Computed values

AlGa2PAs2 in Imm2, no. 44
functional: PBE
remark: without LO-TO splitting
highest phonon wavenumber at q = 0 (without LO–TO splitting): 403 cm⁻¹